{"formula": "PhSH adsorbed on bare Ru(0001)", "case": "coverage 0.99 per nm², intact", "xc": "vdW-DF2", "remark": "at best metastable, as a reacted form is lower in r2SCAN+rVV10", "shortest bond from adsorbate S to surface Ru [Å]": 2.51}